Within LDA, the Ta_Nb defect (site 1 of 2) in NbIr (Pmma, No. 51) (1/12 substitution) is found to have a D(E) averaged from about 0.4 eV below to about 0.4 eV above EF of 0.860 states/eV per atom. a La2Ni2Ga(110) slab (Cmmm, No. 65) (11.3 Å thick) was studied in LDA, where its computed band gap Eg equals 0.00 eV.